DFT results

## AgSnF6 (space group P-1), neutral vacant fluorine site (VF) (site 3 of 3), supercell size: 32 atoms, reference: pure elements
PBEsol results
formation energy: 1.8 eV

## ordered In0.5Al0.25Ga0.25Se (space group P1)
r2SCAN results
cell volume per atom: 28 Å3/atom

## ordered BaIn2.5AlGa0.5 (space group P-4m2)
r2SCAN+D3(BJ) results
electronic density of states near the Fermi level (within about 0.4 eV): 0.271 states/eV per atom

## NpB2C (space group R-3m), neutral boron antisite on the carbon site (BC), supercell size: 24 atoms, reference: pure elements
HSE06 results
remark: doubtful: it includes the strain energy of another functional's geometry
formation energy: 0.7 eV

## Sr2IrGa2 (space group C2/m), neutral vacant gallium site (VGa) (9-fold site), periodic cell with 30 atoms
PBEsol results
electronic density of states near the Fermi level (within about 0.4 eV): 0.664 states/eV per atom

## CsMnBiCl6(11-20) surface (space group P312), t_film = 10.2 Å
r2SCAN results
E_vac − E_CBM: 3.5 eV

## MgSnFeF6 (space group C2), neutral oxygen in an interstitial position (O_i), periodic cell with 27 atoms
r2SCAN+rVV10 results
calculated widest DOS gap near the Fermi level EF: 1.139 eV
calculated energy separation between the highest filled and lowest empty states: 0.000 eV

## Li2MgCoN2 (space group R3m)
r2SCAN results
remark: not the ground state
a: 3.463 Å
lattice parameter c: 16.85 Å
theoretical density: 3.564 g/cm³
mean nearest-neighbor separation: 2.057 Å
average distance between Mg and its 10 nearest neighbours: 2.350 Å

## Ti3Cu2In3 (space group P-62m)
HISS results
net spin moment: 0.3 μB/atom

## Hf3Co2Au3 (space group P-62m)
PBEsol results
cell volume per atom: 16 Å3/atom

## triclinic hilgardite (Ca2H2B5O10Cl) (space group P1), neutral vacant hydrogen site (VH) (site 1 of 2), periodic cell with 40 atoms
TASK results
total magnetic moment per cell: 1 μ_B
largest local spin magnetic moment μ_spin: 0.547 μ_B

## Mg4ScZn5 (space group P4/mmm), (101) surface, 12.8 Å film
LDA results
remark: doubtful: it includes the strain energy of another functional's geometry
surface energy per unit area: 1.2 J m-2

## AuNi5Te8 (space group I-4m2)
MS1 results
electronic density of states near the Fermi level (within about 0.4 eV): 0.581 states/eV per atom

## WMo3SSe7 (space group Pm), neutral Se vacancy (site 7 of 7), 24-atom cell
HSE06 results
calculated widest DOS gap near the Fermi level EF: 0.826 eV
calculated energy separation between the highest filled and lowest empty states: 0.826 eV

## PdNi2(100) surface (space group Immm), t_film = 6.5 Å
PBEsol results
net spin moment: 0.6 μB/atom

## LaAlO3 (space group Imma), germanium dopant on an aluminum site (GeAl), 25% Ge-doped
PBEsol results
remark: doubtful
total magnetic moment per cell: 0.388 μ_B
largest local spin magnetic moment μ_spin: 0.055 μ_B

## Rb2InBiBr6 (space group R3)
PBEsol+D3 results
calculated energy band gap: 1.6 eV

## AlOCl (space group Pca21), 2D slab, 2L
HSE12s results
IP: 9.3 eV

## LaIr2In2 (space group I4/mmm)
PBEsol results
heat of formation: -0.4 eV/atom

## ordered PtI0.5BrCl1.5 (space group Cc)
r2SCAN results
heat of formation: -0.5 eV/atom

## Sr2LaTaO6 (space group P21/c), neutral tantalum antisite on the lanthanum site (TaLa), periodic cell with 40 atoms
r2SCAN results
remark: doubtful: the moment doesn't fit the electron count, so bands are partly filled on this k-mesh
total magnetic moment per cell: 0.889 μ_B
largest local spin magnetic moment μ_spin: 0.365 μ_B

## ordered CuZn1.5Hg0.5BSe4 (space group C2)
PBEsol results
calculated energy band gap: 0.6 eV

## MgSnS2 (space group Pmmm), neutral vacant sulfur site (VS) (next to 6 Mg), periodic cell with 24 atoms
r2SCAN results
electronic density of states near the Fermi level (within about 0.4 eV): 0.069 states/eV per atom

## Co2Si3, film with its surfaces parallel to the (0001) planes, thickness ≈ 9 Å, Ge substituted for the outermost Si
PBEsol+DMFT results
largest long-lived d-shell local moment in the paramagnetic state: 0.192 μ_B
largest equal-time local magnetic moment of any d shell: 1.344 μ_B
mass enhancement factor: 1.237